r²SCAN+rVV10 predicts that one N2 molecule in amorphous-phase Hf2Si2O5N2 (static geometry at the minimum-energy site of one simulation cell, centre 3.06 Å from the closest atom of the guest-free glass, closest contact N···Hf = 2.63 Å) (remark: a learned potential made the glass) has an atoms-in-molecules (AIM) net molecular charge of -0.03 e, a molecular bond distance d_mol of 1.112 angstrom, a greatest distance moved by any atom of the glass of 0.06 angstrom and a distortion energy of the glass matrix of 0.02 eV.
r²SCAN+rVV10 predicts that one NH3 molecule in amorphous SiO_x (x = 1.75) in a supercell of composition Si40O70 (static geometry at the minimum-energy site of one simulation cell, centre 2.4 Å from the closest atom of the guest-free glass, closest contact N···Si = 2.04 Å) (remark: the glass is a bond-switching model) has an atoms-in-molecules (AIM) net molecular charge of 0.07 e, a length of the molecule's longest bond of 1.022 angstrom, a greatest distance moved by any atom of the glass of 0.34 angstrom and a distortion energy of the glass matrix of 1.07 eV.